Computed values

CaSc2S4 (calcium scandium sulfide) (space group Pnma, no. 62), La-for-Ca substitution (La_Ca) by r2SCAN with HSE06 band edges -> transition level above valence band (+1/0) 2.24 eV, transition level below conduction band (+1/0) 0.02 eV
zinc-blende CdSe, Ni-for-Cd substitution (Ni_Cd) by r2SCAN+rVV10 with HSE06 band edges -> transition level above valence band (+1/0) 0.15 eV, transition level below conduction band (+1/0) 1.37 eV [experiment: CdSe (P63mc): defect level above the valence band = 0.32 eV (for Ni, donor (0/+), substitutional on cation site)]